Computed values

rhombohedral ordered Si₀.₅Ge₀.₅ in R-3m (uniaxial strain ∥ [11-20]: +3%) was studied in GFN1-xTB (tight binding), where its frequency of the lowest Γ-point optical mode (negative values denote imaginary frequencies) equals 69.34 1/cm.

chalcopyrite copper indium selenide in I-42d (ε_biax = +0.75% in the (001) plane) was studied in DFT-PBEsol, where its frequency of the lowest Γ-point optical mode (negative values denote imaginary frequencies) equals 56.51 1/cm.

A sheet of Ge2SSe (-1% biaxial strain in its plane) was studied in PET-MAD-S 1.6 (machine-learned potential) (remark: doubtful: it relaxed to a cell whose proportions differ from the given one's by over 8%), where its frequency of the lowest Γ-point optical mode (negative values denote imaginary frequencies) equals 43.38 1/cm.

Within MACE-MPA-0+D3(BJ) (machine-learned potential), tetragonal PbTiO₂Se in P4/mmm (keeping the PbTiO₂S lattice) is found to have a frequency of the lowest Γ-point optical mode (negative values denote imaginary frequencies) of -232.0 1/cm.

An ultrathin sheet of SbAlSe₂Te was studied in PET-OMat-S+D3(BJ) (machine-learned potential), where its frequency of the lowest Γ-point optical mode (negative values denote imaginary frequencies) equals 36.30 1/cm.

Within PBE+D3(BJ), rhombohedral Sb₂Se₂Te in R3m (ε_biax = +1% in the (0001) plane) is found to have a frequency of the lowest Γ-point optical mode (negative values denote imaginary frequencies) of 50.60 1/cm.

Ga3AlAs4 in Amm2 (+4.5% shear strain between [100] and [010]) was studied in DFT-PBEsol, where its frequency of the lowest Γ-point optical mode (negative values denote imaginary frequencies) equals 55.62 1/cm.

Within PET-OMat-S (machine-learned potential), orthorhombic zinc germanium dinitride in Ima2 is found to have a frequency of the lowest Γ-point optical mode (negative values denote imaginary frequencies) of -167.9 1/cm.